Computed values

At the HSE06 on r2SCAN+rVV10 geometries level, a free-standing (100) film of 3 cation layers cut from anatase (I41/amd) TiO2 (bare) (remark: not checked against measurements; these methods wrongly put other TiO2 phases below rutile) shows a bulk energy difference ΔE (parent crystal minus P42/mnm rutile) of -91.7 meV per cation. At the HSE06-D3(BJ) on r2SCAN+rVV10 geometries level, a parallel bilayer of PtSe2 on SnS2 in AbC CaB stacking (site letters run upward, cations lowercase and anions uppercase, layers constrained to equal in-plane lattice constants) (remark: not checked against measurements; sensitive to the layer spacing, which this method didn't relax) shows an energy difference ΔE from the AbC AbC configuration of 145.15 meV per unit cell. At the ωB97M-V//ωB97X-D3(BJ) level, the gas-phase abstraction Zn(C2H5)2 + H → Zn(C2H4)(C2H5) + H2 shows a molar reaction enthalpy ΔrH at T = 298 K of -42.3 kJ/mol, a molar Gibbs energy change on reaction at 100 °C and a pressure of 1 bar of -49.4 kJ/mol, a molar Gibbs energy change on reaction at 200 °C and a pressure of 1 bar of -51.6 kJ/mol, a molar Gibbs energy change on reaction at 300 °C and a pressure of 1 bar of -54.0 kJ/mol and a molar Gibbs energy change on reaction at 400 °C and a pressure of 1 bar of -56.5 kJ/mol. According to r2SCAN+rVV10, GaN constrained to the flat-layered hexagonal structure with Sc (16.7% of total cations) segregated to every second cation layer along [0001] (Ga40Sc8N48 supercell, cell shape and volume relaxed to zero stress) has an effective coordination number of Ga of 3.9, an average first-shell bond length of Ga of 1.980 angstrom, an effective coordination number of Sc of 4.5, an average first-shell bond length of Sc of 2.095 angstrom, an effective coordination number of N of 3.9 and an average first-shell bond length of N of 1.997 angstrom. At the B2GP-PLYP-D3(BJ)//ωB97X-D3(BJ) level, electron-impact cracking of ClCN gas to CN⁺ + Cl + 2e⁻ (parent molecule: cyanogen chloride) (remark: this method's mean absolute error is over its lab check's limit) shows a thermodynamic threshold (T = 0 K) of 18.49 eV. According to HSE06 on r2SCAN geometries, an H atom (neighbours Zn at 1.73 Å (which has 4 O), Zn at 1.92 Å (4 O); nearest O at 2.49 and 2.51 Å) with the most spin in its sphere at interstitial H (charge 0; as H on metal; nearest metals Zn at 1.7 Å, Zn at 1.9 Å, Zn at 2.9 Å, Zn at 3.0 Å and Ga at 3.1 Å) in Ga-Zn-O in the amorphous phase (Ga:Zn at. ratio 1:2) (remark: a learned potential made the glass; this form is never the stable one in HSE06) has a Fermi contact term of the ¹H hyperfine interaction of 812 MHz, a smallest-magnitude eigenvalue of the ¹H hyperfine matrix of 810 MHz, a middle eigenvalue of the ¹H hyperfine matrix (ordered by magnitude) of 812 MHz and a ¹H hyperfine coupling tensor principal component (largest in magnitude) of 813 MHz. At the PBEsol on HSE06 geometries level, the Al(Zn)–V(In) pair in indium gallium zinc oxide (InGaZnO4) (P2/m, monoclinic) (Ga and Zn ordered in rows, charge -1, spin 1/2, on the In site with 6 O at a mean 2.19 Å, about Cs symmetry, nucleus: Ga with 5 O at 1.85 to 2.16 Å, 4.63 Å from the atom with the most spin, mean of 2 alike) shows an e²qQ/h for ⁶⁹Ga of -16.7 MHz and a spin-up minus spin-down electron count in the atom's Voronoi cell of 0.000 electrons. At the r2SCAN+rVV10 level, Zr(Bi) in BiSbTe3 (P2/m, monoclinic) (ordered alloy) shows a shortest Zr–Te bond length, q = +1 of 2.94 angstrom and a magnitude of the Zr displacement from its lattice site for defect charge +1 of 0.19 angstrom.